Calculated properties

Crystal	Case	Theory	Remark	Internuclear distance of the oxygen-silicon bond [angstrom]	O–Hf(ads) bond length [angstrom]
α-cristobalite SiO2(101) with 4.9 single silanols per nm²	surface O atom (bonded to Si, and to Hf of the adsorbate; 0.4 Å below the adsorbate-free surface's top heavy atom) beside the adsorbed product of the step Hf-O-H* + Zr(NMe2)4 → Hf-O-Zr(NMe2)3* + HNMe2 (earlier: HfCl4 binds at O-H and loses Cl as HCl, then H2O replaces the grafted group's Cl with OH, releasing HCl (three times)), coverage 0.61 per nm²	r2SCAN+rVV10	the product may have lower forms	1.61	1.96